Simulation summary

Within r2SCAN, rhombohedral Ag2 Ba1 In2 La2 (R-3m) is found to have a ⟨q_Bader⟩(Ba) of 1.26 e, a ⟨q_Bader⟩(La) of 1.12 e, a ⟨q_Bader⟩(Ag) of -0.85 e and a ⟨q_Bader⟩(In) of -0.90 e. Within r2SCAN+rVV10, triclinic C8H2Ag5N5O9 (P-1) is found to have a second-order elastic constant C24 of -25.6 GPa, a second-order elastic constant C25 of 4.6 GPa, a second-order elastic constant C26 of 3.5 GPa, a second-order elastic constant C34 of -34.6 GPa, a second-order elastic constant C35 of 5.8 GPa and a second-order elastic constant C36 of 2.7 GPa. Ca2Rh2Al (C2/c) was studied in r2SCAN, where its second-order elastic constant C46 equals 3.3 GPa. triclinic C20H28CoNa2O26 (P-1) was studied in r2SCAN+U+rVV10, where its V/N equals 9.2 Å3/atom.